DFT results

GGA-PBEsol predicts that tetragonal CsGaF4 (space group P4/mmm, #123) (remark: without LO-TO splitting) has a highest Γ-point phonon frequency of 596 1/cm.
HSE gives SrLa2Al2 (space group Cmmm) a D(E) averaged from about 0.2 eV below to about 0.2 eV above EF of 0.904 states/eV per atom.
vdW-DF2 gives orthorhombic PtAsO2F6 (space group Cmmm, #65) a volume of 14 A^3/atom.
Stillinger-Weber (force field) predicts that tetragonal Zn5S2Te3 (space group I-4m2, #119) has a bulk modulus B of 77 GPa.